Task: estimate the PBE+D3(BJ)+SOC result for cubic perovskite barium tin oxide (at p = 20 GPa) (remark: doubtful).
Answer: mh* (harmonic average over directions) 0.928 m_0

Task: estimate the GLLB-SC result for InI (indium(I) iodide) (Cmcm) (at p = 2 GPa).
Answer: mh* (harmonic average over directions) 0.148 m_0